We ran DFT-r2SCAN on V4Mn3Rh (P4/mmm) and found that its permittivity at 633 nm (ε1) is -0.93 and its permittivity at 633 nm (ε2) is 21.

When Ag₇Ba₂Ga₂ (C2/m) is calculated with DFT-r2SCAN, the permittivity at 633 nm (ε1) is -11 and the permittivity at 633 nm (ε2) is 14.

When TaCoGa (P-6m2) is calculated with DFT-r2SCAN, the permittivity at 633 nm (ε1) is 12 and the permittivity at 633 nm (ε2) is 24.

We ran DFT-r2SCAN on Sc6RhSn2 (P-62m) and found that its permittivity at 633 nm (ε1) is 3.3 and its permittivity at 633 nm (ε2) is 13.